DFT results

formula	symmetry	method	bulk modulus B [GPa]
CrPt6Cu	P4/mmm, tetragonal	DFT (r2SCAN)	240
Gd4GeO8	Pnma, orthorhombic	DFT (r2SCAN)	122
DyAl	Pbcm	DFT (r2SCAN)	69
SbAs2Se6	C2/c, monoclinic	r²SCAN+rVV10	29
Zr7Te	Fm-3m, cubic	DFT (r2SCAN)	96
Ca6Co3FeO12	C2, monoclinic	r²SCAN+U	145
MgCo2In5	P42/m, tetragonal	DFT (r2SCAN)	82
Sc3Cu2Zn3	P-62m, hexagonal	DFT (r2SCAN)	88